DFT results

ZrGeO4 [P-421m] was studied in DFT (PBEsol), where its volumetric mass density equals 5.703 g/cm^3, its mean nearest-neighbour distance equals 1.936 Å, its lattice parameter a equals 4.631 Å, its lattice parameter c equals 6.188 Å and its average of the 6 shortest interatomic distances from the Zr site equals 2.086 Å. Within revPBE+D3(BJ), As8S9 [R-3m] (remark: doubtful: it includes the strain energy of another functional's geometry) is found to have a formation energy of -0.22 eV per atom.